First-principles data

- GdAsTe (space group Pnma): r2SCAN+rVV10 C44 47.4 GPa, C55 40.8 GPa, C66 71.4 GPa
- Sc6PdIn2 (space group P-62m, No. 189): r2SCAN optical dielectric constant (real part, 633 nm) -0.48, Im(ε) at 633 nm 14
- β-CdP2O6: r2SCAN hole effective mass along the c axis 4.2 m0, b-axis hole effective mass 9.6 m0, hole eff. mass (a direction) 15 m0
- C5H3AgO3 (space group P21/c, No. 14): r2SCAN+rVV10 E_form -0.4 eV/atom